Computed values

- substitutional B on the Ta site 3.7 Å below the N-terminated ε-TaN(10$\bar{1}$1) surface, B relaxes off the site: rev-vdW-DF2 distance between B and the closest Ta atom 2.30 Å